r²SCAN gives MoVN$_2$ (P6$_3$/mmc) a mass per unit volume of 7.63 g/cm3, a signed distance to the hull of all other phases (positive above) of 39 meV/atom, an E$_{coh}$ per atom of 5.88 eV/atom and a total DOS at the Fermi energy of 0.36 per eV per atom. r²SCAN predicts that half-Heusler CuMgSb has a r2SCAN electron-phonon resistivity at 300 K in the lowest-resistivity direction of 25.88 micro-ohm cm, a maximum-to-minimum directional resistivity ratio from the r²SCAN functional of 1, a ρ$_{ph}$(77 K) from Ziman's formula with r2SCAN of 4.33 micro-ohm cm, a relative temperature coefficient of the electron-phonon resistivity, d(ln ρ)/dT, at 300 K of 0.36 % per K, a Drude momentum relaxation time at T = 300 K calculated with r²SCAN of 39.6 fs and a ħω_p (r²SCAN) of 2.18 eV. time-dependent LDA gives Ta$_4$ScC$_5$ (I4/m) a TDDFT principal electron energy-loss peak position of 24.4 eV. r²SCAN predicts that CuLa$_2$CsTeSe$_3$ (Cmcm) has a ΔH$_f$ of -1.76 eV/atom. PBEsol, quasi-harmonic to first order predicts that Dy2Tl5In (P4/mmm) has a PBEsol coefficient of linear thermal expansion (CLTE) at 300 K, averaged over the three axes of 20.0 ppm/°C, a GGA-PBEsol mean Grüneisen coefficient at 300 K of 2.10 and a thermal pressure coefficient αK_T at 300 K (PBEsol) of 3.46 MPa/K. r²SCAN gives VSiAs (I4mm) a net magnetic moment μ of 0.00 Bohr magnetons per atom. r²SCAN+rVV10 gives RbBrF$_2$ (R-3m) a mass per unit volume of 3.24 g/cm3, a signed distance to the hull of all other phases (positive above) of -6 meV/atom and an E$_{coh}$ per atom of 2.91 eV/atom. r²SCAN+rVV10 gives Be$_2$RbSb$_2$ (I4/mmm) a net magnetic moment μ of 0.00 Bohr magnetons per atom.